Calculations on Fe2K3O7P (Cm, No. 8) with PBE yield a calculated least direct gap of 1.78 eV.
Calculations on BiPd2O4 (I41/a) with PBE yield a net moment of 0.0 μB per atom.
With r2SCAN, we obtain for LiO4VZn (Imma, No. 74) a volume of 10 Å³ per atom.
With r2SCAN+U, we obtain for CoNaO2 (Pna21, No. 33) a volume of 13 Å³ per atom.